Calculated properties

When an O vacancy near the interface in HfO2/SiO2/Si(001) (0.1 Å into the amorphous HfO2 from interface 2, the first interface of SiO2 with HfO2, at a site bonded to 2 Hf + 1 Si) is calculated with HISS (remark: one site in one model; the glass itself may hold the carrier; a nearby site is lower; a lower state of another sort isn't counted; the defect moves or rebonds away from this site; includes a wider rearrangement of the stack; not converged with the cell's size; a lower structure may be missing; the same calculation in HSE06 missed its lab check), the (+2/0) charge transition level above the Si VBM is 1.23 eV.

We ran hybrid DFT (HSE06) on a Si dangling bond (backed by three Si, a model of the Pb1 centre) with added O near the interface of SiO2 on Si(001) (0.7 Å into the Si from interface 2) (remark: one site in one model; a lower structure may be missing; the passivant also bonds to other atoms; the defect moves or rebonds away from this site; a nearby site is lower; this method missed its lab check) and found that its (+1/0) charge transition level above the Si VBM is 0.33 eV.